DFT results

Compound  Case  Theory  Remark  E_VBM − E_vac (top side) [eV]  E_CBM − E_vac (top side) [eV]
bilayer of α-In2Se3-type Ga2Te3 (fourfold side down) on α-In2Se3-type Ga2Te3 (fourfold side up) in AcBbA CbBaC stacking  sites lettered from the bottom, anions in capitals  optB86b-vdW  not checked against measurements; rough, as the gap is nearly or fully closed; a layer's own planes slip at some shifts, so it may keep its form only by symmetry  -5.219  -5.154